Computed values

r²SCAN with HSE06 band edges predicts that interstitial W in GaAl3P4 (P-43m) (an ordered alloy, with the pure elements as reservoirs) (remark: a lower state may be missing; not checked against measurements) has a defect formation energy at mid-gap of 4.14 eV and a favored charge state for the Fermi level at the gap center of 1 e. GGA-PBEsol gives the band of the antisymmetric N-H stretch of hydrogen-bonded NH2 bonded to Si (one mode per cell) at the reacting site before the step N-H* + Hf(NMe2)4 → N-Hf(NMe2)3* + HNMe2 on a-Si₃N₄ surface model with NH₂ and NH terminations (areal densities of 4.3 and 4.3 nm⁻², respectively) (1.2 nm² cell) (remark: one small patch, and a learned potential made the glass) a mean bond length ⟨r⟩ of the stretching bonds of 1.019 Å. r²SCAN+rVV10 predicts that BF₃* on rutile SnO₂(110) fluorinated with 4.7 on-top and 4.7 bridging F per nm² (coverage 0.78 per nm², intact) has an adsorption-induced deformation energy of the surface of 0.03 eV, a ΔE_def of the adsorbate of 0.05 eV, an interaction energy of the deformed adsorbate and surface of -0.53 eV, an E_c^nl contribution to E_ads of -0.18 eV, an adsorption-induced change in zero-point energy of 0.02 eV and a highest normal-mode wavenumber of the adsorbate in the harmonic approximation of 1460 cm^-1. r²SCAN ΔSCF on r²SCAN+rVV10 geometries gives a C atom (bonded to 3 H and C; C-C 1.52 Å) of intact adsorbed AlEt3 on F-terminated m-HfO₂(1̄11) (18.3 F nm⁻²) (coverage 0.76 per nm²) (remark: not checked against measurements; the surface is metastable, as it has a lower form; partly dissociated, with a bond stretched by over 18%; a bond of the surface opens) an E_B(C 1s) − E_B(C 1s of C bonded to 3 H and C in gaseous AlEt3) of 0.33 eV, an initial-state part of the C 1s binding-energy shift relative to C bonded to 3 H and C in gas-phase AlEt3 of 1.51 eV and a final-state component of the C 1s core-level shift (CLS) vs. C bonded to 3 H and C in gas-phase triethylaluminum of -1.18 eV. r²SCAN on r²SCAN+rVV10 geometries predicts that an Al atom (in AlCl2; bonded to 2 Cl, and to F and O of the surface) of reacted AlCl3 (split into AlCl2 (on F and O) and Cl (on Zn)) on fluorinated wurtzite ZnO(10-10), with 11.9 F per nm² (coverage 0.75 per nm²) (remark: the surface is metastable, as it has a lower form; other products may be lower) has a Bader charge on Al in the ground state of 2.44 e, a q_Bader(Al) with the core hole (hole charge included) of 2.75 e and an adsorbate's uptake of Bader electrons in response to core ionisation (overstates the charge transfer) of 0.29. r²SCAN+rVV10//rev-vdW-DF2 gives the reaction MoF5(g) + 27/4 SiH2I2(g) → MoSi2(s) + 1/4 SiF4(g) + 4 SiFI3(g) + 1/2 SiHI3(g) + 13/2 H2(g) (remark: this method missed its lab check, putting depositions too far uphill) an electronic energy of reaction of -7.24 eV, a Gibbs free energy of reaction at 200 °C and 1 bar partial pressure of each gas of -8.50 eV, a Gibbs free energy of reaction at 300 °C and 1 bar partial pressure of each gas of -8.73 eV and a Gibbs free energy of reaction at 400 °C and 1 bar partial pressure of each gas of -8.97 eV. LAK on r²SCAN geometries predicts that cubic BN (F-43m) with Sn on 3.12% of the B sites (2.7×10²¹ cm⁻³) (periodic array of neutral dopants, at the undoped r2SCAN lattice, no spin-orbit coupling) (remark: the same calculation in HSE06 missed its lab check) has a rigid-band conductivity effective mass of the pure host at the same free-electron density of 0.450 mₑ and an unscreened intraband plasma energy ħω_p of the dopant-free host with the Fermi level rigidly shifted to the same electron density of 2.85 eV. LC-ωPBE-D3(BJ)/SMD//B3LYP-D4 gives the aqueous reaction SiF₃-CH₃ + H2O (Si–C cleavage, low-k organosilicate cluster model) (6 further explicit waters, in pure water, associative path) (remark: this method missed its lab check) a Gibbs free energy of association of the separated reactants into the reactant complex at 25 °C of 25.9 kJ/mol, a ΔG of TS1 for Si-O bond formation at 25 °C with respect to the separate reactants of 38.9 kJ/mol, a ΔG for forming the first intermediate, an adduct, from the separate reactants at 25 °C of 31.7 kJ/mol, a free energy of intermediate 2 (an adduct) with respect to the isolated reactants at 25 °C of 20.6 kJ/mol, a Gibbs energy of the third transition state relative to the separated reactants (Si-C breaking and H transfer, 25 °C) of 140.8 kJ/mol and a Gibbs free energy of the product complex relative to the separated reactants at 25 °C of -68.5 kJ/mol. r²SCAN+rVV10 gives the reaction Ga-O + NH3 → Ga-NH2 + H-O of one molecule with one Ga-O bond in non-crystalline InGaZnO₄ (at one 1.84 Å bond picked as typical, with the attacked Ga bonded to 4 O, and the leaving O to 2 Ga and 1 Zn at angles of 118° and 122° to the bond, before the molecule comes) (remark: a learned potential made the glass) a Bader charge on the attacked Ga atom of 1.86 e and a Bader charge on the leaving O atom of -1.28 e. harmonic transition-state theory on RPBE//rev-vdW-DF2 predicts that the reaction Ir(MeCp)(chd)* → Ir(MeCp)* + chd* on Ir(211) precovered with 5.5 H per nm² (1.82 nm² cell, chd: 1,3-cyclohexadiene) (remark: may be too fast, as any rise to the separated fragments isn't counted) has a log₁₀ of the reaction probability per gas-surface collision at 300 °C, without blocking by the layer of -7.9. transition-state theory on rev-vdW-DF2//r²SCAN+rVV10 gives the etch step (*Ge)2(*GeH)Ge(SH) + H2O(g) → (*Ge)2(*GeH)Ge(OH) + H2S(g) (H2O replacing SH) on Ge(100)-(2×1), with one SH and one H on each dimer, and every SH on the same side of the row (at a site where one Ge atom starts bonded to S at 2.26, Ge at 2.45, Ge at 2.46, Ge at 2.50 Å, 1.28 nm² cell) (remark: r2SCAN+rVV10 missed its lab check on barriers) a log10 of the rate of passing over the activation barrier in s⁻¹ per available site, gas reactant at 1 Torr, 25 °C of -10.5, a log10 of the rate of passing over the activation barrier in s⁻¹ per available site, gas reactant at 1 Torr, 250 °C of -5.2, a log10 of the rate of passing over the activation barrier in s⁻¹ per available site, gas reactant at 1 Torr, 600 °C of -2.3, a log10 k (k in s⁻¹) at 25 °C, starting from the adsorbed state of -6.2, a log10 k (k in s⁻¹) at 250 °C, starting from the adsorbed state of 1.4 and a log10 k (k in s⁻¹) at 600 °C, starting from the adsorbed state of 5.5. PBEsol on HSE06 geometries gives an O vacancy (charge -2; 0.4 Å into the amorphous SiO2 from the interface; nearest its centre are Si at 1.3 Å, Si at 1.4 Å and O at 2.2 Å) in a stack of Si₃N₄ with an overlayer of SiO₂ (remark: atoms' shifts narrowly missed their lab check; one small model of the interface; the carrier is trapped on other atoms nearby) a defect-induced Si 2p core-level binding-energy shift without final-state effects, for an individual atom 1.3 Å from the defect centre of -1.60 eV, a defect-induced Si 2p core-level binding-energy shift without final-state effects, for an individual atom 1.4 Å from the defect centre of -1.60 eV, a defect-induced O 1s core-level binding-energy shift without final-state effects, for an individual atom 2.2 Å from the defect centre of -1.03 eV, a defect-induced O 1s core-level binding-energy shift without final-state effects, for an individual atom 2.4 Å from the defect centre of -1.60 eV, a defect-induced O 1s core-level binding-energy shift without final-state effects, for an individual atom 2.5 Å from the defect centre of -1.11 eV and a defect-induced O 1s core-level binding-energy shift without final-state effects, for an individual atom 2.6 Å from the defect centre of -1.48 eV. HSE gives the F adatom on freestanding 1L-WS₂ (2H, biaxial strain ε = +2%) (remark: such sites, shapes and spins missed their lab check) a height of the F atom above the outermost atomic plane (q = 0) of 1.70 Å, a F Bader charge, charge state 0 of -0.54 e, a total magnetic moment (spin only) in charge state -1 of 0.0 μ_B, a d(F–S) to the nearest neighbour at q = -1 of 2.48 Å, a height of the F atom above the outermost atomic plane (q = -1) of 1.67 Å and a F Bader charge, charge state -1 of -0.77 e. r²SCAN predicts that an O atom (bonded to 2 In and 2 Zn; 2.17 Å from the defect) at an O vacancy holding two H (charge +2; as one H on metal and a hydroxyl; the missing O was bonded to 4 In; nearest metals In at 2.2 Å, In at 2.2 Å, In at 2.5 Å, Zn at 3.0 Å and In at 3.1 Å) in a-InGaZnO (In:Ga:Zn = 2:1:3) (remark: such values missed their lab check; a learned potential made the glass; includes a lasting rearrangement of the glass) has an oxygen-17 quadrupolar coupling C_Q of -2.39 MHz and an asymmetry parameter of the nuclear quadrupole interaction of 0.60. RPBE//rev-vdW-DF2 predicts that the formation of SiH₂Cl* and H* from SiH₃Cl* on the Co/Si-terminated CoSi(100) slab with CO preadsorbed at a surface density of 3.4 nm⁻² (1.17 nm² cell) (remark: the clean surface's value is doubtful) has a change in transition-state energy from the clean surface, with both energies relative to the gas of -0.05 eV. HISS predicts that an O vacancy with added H and F near the interface of nitrided SiO2 on the polar faces of 4H-SiC (0.9 Å into the amorphous SiO2 from interface 1, the Si face, (0001), of 4H-SiC against nitrided SiO2) (remark: one site in one model; a metastable level in HSE06; the same calculation in HSE06 missed its lab check) has a Fermi level above the 4H-SiC VBM at which charge states +2 and +1 have equal formation energy of 1.85 eV and a Fermi level above the 4H-SiC VBM at which charge states +1 and 0 have equal formation energy of 0.03 eV. rev-vdW-DF2//r²SCAN+rVV10 gives the etch step (*O)SiF3 + *Si-F → *O-*Si + SiF4(g), where the two that stay were already bonded before the step (SiF4 leaving, with a neighbour's F; once the site has reacted with 1 HF) on a-SiO₂ with 4.1 F atoms/nm² (at the Si that starts bonded to F at 1.56, F at 1.57, F at 1.57 and O at 1.61 Å, whose 1.61 Å bond breaks, 1.45 nm² cell) (remark: r2SCAN+rVV10 missed its lab check on barriers; one patch of a glass that a learned potential made; one site of one small amorphous model; the products lie above the transition state; the saddle covers only part of the step; the saddle may be that of another motion; the surface is metastable, as it has a lower form) an activation energy barrier of 2.68 eV and an effective barrier (largest energy rise from an earlier to a later state along the pathway, including desorption) of 2.99 eV. HSE predicts that a Be substitutional on Ga adjacent to a Fe substitutional on Ga in beta-Ga₂O₃ (C2/m, #12) (charge -1, spin 5/2, on the Ga site with 4 O at a mean 1.84 Å and the Ga site with 6 O at a mean 2.00 Å, about C1 symmetry, nucleus: Fe with 6 O at 1.91 to 2.26 Å, part of the defect and with the most spin) (remark: transition-metal guests' couplings missed their lab check; the orbital term is left out, and may be large) has an isotropic ⁵⁷Fe hyperfine coupling constant A_iso of -20.5 MHz and an anisotropic ⁵⁷Fe hyperfine coupling constant b (A∥ = a + 2b) of 0.11 MHz. r²SCAN on r²SCAN+rVV10 geometries predicts that the reaction Hf-O + HCl → Hf-Cl + H-O of one molecule with one Hf-O bond in non-crystalline Hf₂Si₂O₅N₂ (at one 2.02 Å bond picked for a low transition state, with the attacked Hf bonded to 3 O and 2 N, and the leaving O to 1 Si and 1 Hf at an angle of 104° to the bond) (remark: not checked against measurements; a learned potential made the glass; the search is unsure in glasses with a metal) has an energy of the unreacted molecule adjacent to the bond vs. the isolated molecule and guest-free glass of 0.50 eV. r²SCAN predicts that a Zn atom (bonded to 5 O at 1.96 to 2.33 Å) in amorphous In-Ga-Zn oxide (In:Ga:Zn = 1:3:6) (defect-free, quenched sample 5) (remark: such values missed their lab check; a learned potential made the glass) has a ⁶⁷Zn quadrupole coupling constant (C_Q) of 11.7 MHz and an asymmetry parameter of the nuclear quadrupole interaction of 0.32. r²SCAN gives an O atom (bonded to 3 In and 1 Ga; 3.92 Å from the defect) at an O vacancy (charge 0; the missing O was bonded to 3 In and 1 Ga; nearest metals In at 1.8 Å, In at 2.0 Å, Ga at 2.1 Å, In at 2.7 Å and Ga at 3.7 Å) in amorphous oxide of In and Ga in the atomic ratio 3:1 (remark: such values missed their lab check; a learned potential made the glass; it may ionize in a larger cell) an oxygen-17 quadrupolar coupling C_Q of -2.14 MHz and an asymmetry parameter of the nuclear quadrupole interaction of 0.12. PBEsol ΔSCF on HSE06+D3(BJ) geometries predicts that an O atom (bonded to 3 Hf at 2.02 to 2.25 Å; 1.9 Å from the defect's centre; 4.9 Å into the amorphous HfO2 from the interface) at an O vacancy (charge +2; 5.1 Å into the amorphous HfO2 from the interface) in a stack of amorphous HfO2 on monolayer MoS2 (remark: atoms' shifts narrowly missed their lab check; one small model of the interface; includes a wider rearrangement of the stack) has a ΔBE (O 1s, same atom, with defect minus without) of 0.55 eV, an initial-state O 1s binding energy shift relative to the same atom in the defect-free structure of 0.59 eV and a final-state component of the O 1s CLS vs. the same atom in the defect-free cell of -0.04 eV. rev-vdW-DF2 gives HCHO* decomposition to HCO* + H* over Mo(110) in the presence of coadsorbed ethylcyclopentadienyl (EtCp) at 2.3 nm⁻² (1.75 nm² cell) (remark: not checked against measurements) a reaction energy at infinite separation of the adsorbed species of -0.32 eV. HISS predicts that oxygen vacancy (V_O) in the vicinity of the GeO₂/Ge(111) interface (2.3 Å into the amorphous GeO2 from interface 1, at a site bonded to 2 Ge) (remark: one site in one model; one charge is only metastable; the same calculation in HSE06 missed its lab check) has a +2/+1 trap level above the germanium valence band edge of -0.44 eV, a +2/0 trap level above the germanium valence band edge of -0.65 eV and a +1/0 trap level above the germanium valence band edge of -0.87 eV. PBEsol ΔSCF on r²SCAN geometries gives interstitial W in 4H-SiC (P6₃mc, #186) (4H polytype, charge +4, atom: C with 1 W at 1.87 Å and 3 Si at 1.89 to 2.06 Å, 1.9 Å from the defect) (remark: such values missed their lab check; less sure, as charge may have moved towards the hole) a C 1s binding energy shift with respect to the corresponding site in the pristine bulk of 2.69 eV and a ΔE_B(C 1s) relative to the perfect-crystal C site average of 2.66 eV. DD-PBE0 on HSE06 geometries predicts that F on O's site next to Zr on Al's site in α-Al2O3 (R-3c) (charge -1, spin 1/2, about C1 symmetry, nucleus: Al with 1 F at 1.73 Å and 5 O at 1.88 to 1.98 Å, 3.1 Å from the atom with the most spin) (remark: the isotropic part lacks core polarization) has an isotropic component of the aluminum-27 hyperfine interaction of 12.6 MHz and a ²⁷Al dipolar hyperfine coupling b (A_∥ = a_iso + 2b) of 2.97 MHz. HSE06 at r²SCAN's lattice gives B on Be's site next to B on Be's site in wurtzite BeO (P63mc) (charge -1, C1 symmetry) a defect bond length d_B-O (shortest) of 1.438 Å and an average B–O bond length (2 bonds) for the defect B atom farther from its nearest O of 1.509 Å. HSE06-D3(BJ)//r²SCAN+rVV10 predicts that the ligand transfer F* + Ga(NMe2)3 → NMe2* + GaF(NMe2)2, which hands NMe2 to a top Al atom (originally bonded to 5 F) on five-coordinate site of α-AlF₃(011̄2) (1.92 nm² cell) (remark: not checked against measurements; other bonds change too) has a reaction energy from the separated reactants to the separated products of 0.71 eV and a desorption energy of the volatile product of 2.88 eV. r²SCAN predicts that Ga on As's site next to Mg on Ga's site in zinc-blende GaAs (F-43m) (charge +3) has a Bader charge on a single Ga atom at 2.5 Å from the defect centre of 0.30 e, a Ga Bader charge averaged over 2 atoms located 2.6 Å from the center of the defect of 0.32 e, an As Bader charge averaged over 3 atoms located 3.3 Å from the center of the defect of -0.85 e, a Bader charge on a single Ga atom at 3.8 Å from the defect centre of 0.62 e, a Ga Bader charge averaged over 3 atoms located 4.0 Å from the center of the defect of 0.64 e and an As Bader charge averaged over 2 atoms located 4.2 Å from the center of the defect of -0.63 e. r²SCAN+rVV10 gives the etch step (*Ge)2SiCl2 + Cl2(g) → (*Ge)SiCl3 + *GeCl (Cl2 breaking the Si-Ge back bond; once the site has reacted with 1 Cl2) on Cl-covered Si₀.₅Ge₀.₅(100) surface (2×1, 1 Cl on each dimer atom) (at the Si that starts bonded to Cl at 2.03, Cl at 2.09, Ge at 2.37 and Ge at 2.43 Å, whose 2.43 Å bond breaks, 1.22 nm² cell) (remark: not checked against measurements; includes the strain of a crowded layer; one random arrangement of the alloy) an energy of adsorption before reaction (negative = favourable) of -0.24 eV, a relative energy of the product (separated reactants = 0) of -2.32 eV and a relative energy of the product at the best site found (separated reactants as zero) of -2.63 eV. a mean-field microkinetic model on r²SCAN+rVV10//rev-vdW-DF2 (worse than guessing on published processes) gives Ru deposition on an Ru(0001) substrate by thermal ALD with sequential exposures to Ru(CO)₅ and then HCHO (doses: 10 Pa for 2 s then 100 Pa for 10 s, with 5 s purges) (remark: this model missed its lab check; the model has no sink for the precursor's carbon, so any that stays limits growth; unlimited, CVD-like growth from an endless supply of gas, with solid C favoured) a net growth per cycle (GPC) of Ru at 200 °C of 97 atoms/nm², a net growth per cycle (GPC) of Ru at 300 °C of 15000 atoms/nm² and a net growth per cycle (GPC) of Ru at 400 °C of 0.59 atoms/nm². r²SCAN ΔSCF gives an In atom (neighbours O at 2.06, 2.07, 2.14, 2.19 and 2.23 Å; nearest metal Zn at 3.04 Å; 2.48 Å from the defect) at an O vacancy (charge +2; the missing O was bonded to 3 In; nearest metals In at 2.0 Å, In at 2.5 Å, In at 3.4 Å, In at 3.5 Å and In at 3.7 Å) in amorphous oxide of In and Zn in the atomic ratio 2:1 (remark: not checked against measurements; a learned potential made the glass; without the cell's charged background, about 0.2 eV higher per unit of positive charge) an In 3d BE shift vs. mean In BE of the defect-free film of 0.11 eV.